Calculations on atomic O on hydroxylated monoclinic HfO2(001) bearing 7.6 bridging OH per square nanometre (surface concentration 0.95E14 cm-2) with RPBE-D3//r2SCAN+rVV10 (remark: not checked against measurements) yield an energy of adsorption, negative when adsorption is favorable of -2.16 eV and an adsorption energy relative to ½ O2 of 0.74 eV.
Calculations on SiH2I2 on Cu(111) with r2SCAN+rVV10//rev-vdW-DF2 (remark: the same calculation in rev-vdW-DF2 missed its lab check; an adsorbate has partly split; some starts fell apart, so it may be short-lived) yield an Ead (negative = bound) of -2.64 eV and a ΔE_form with HI, SiH4 and H2 gases as the energy reference of -4.04 eV.
Calculations on EtOH adsorbed on fluorinated α-Al2O3(0001), with 15.3 bridging F per nm² (non-dissociative adsorption, θ = 0.73 nm⁻²) with RPBE-D3//r2SCAN+rVV10 (remark: not checked against measurements) yield an energy of adsorption, negative when adsorption is favorable of -0.25 eV.
With rev-vdW-DF2//r2SCAN+rVV10, we obtain for SiH2(NEt2)2 adsorbed on amorphous SiO2 with 4.1 OH per nm² (non-dissociative adsorption, θ = 0.69 nm⁻²) (remark: the same calculation in r2SCAN+rVV10 missed its lab check; one small patch, and a learned potential made the glass; the surface is metastable, as it has a lower form) an energy of adsorption, negative when adsorption is favorable of -1.09 eV.
Calculations on Hf(NEt2)4 adsorbed on amorphous Si3N4 with 4.3 NH2 and 4.3 NH per nm² (coverage 0.43 per nm², intact) with HSE06-D3//r2SCAN+rVV10 (remark: not checked against measurements; one small patch, and a learned potential made the glass; the surface is metastable, as it has a lower form) yield an energy of adsorption, negative when adsorption is favorable of -1.26 eV.
Calculations on adsorbed H2Se on the Si0.5Ge0.5(100)-2×1 surface with singly H-terminated dimers (one H per dimer atom) (non-dissociative adsorption, θ = 0.82 nm⁻²) with RPBE-D3//r2SCAN+rVV10 (remark: not checked against measurements; one random arrangement of the alloy) yield an energy of adsorption, negative when adsorption is favorable of -0.24 eV.
With rev-vdW-DF2, we obtain for PF3 on Rh(211) (remark: this method missed its lab check) an Ead (negative = bound) of -1.85 eV and a ΔE_form with HF, PH3 and H2 gases as the energy reference of -3.26 eV.
With RPBE-D3//r2SCAN+rVV10, we obtain for Si(100)-(2×1) with one OH and one H on each dimer (OH all on the same side of the row) and adsorbed SiH2 (non-dissociative adsorption, θ = 0.85 nm⁻²) (remark: not checked against measurements; at best metastable, as a reacted form is lower in r2SCAN+rVV10) an energy of adsorption, negative when adsorption is favorable of -1.29 eV.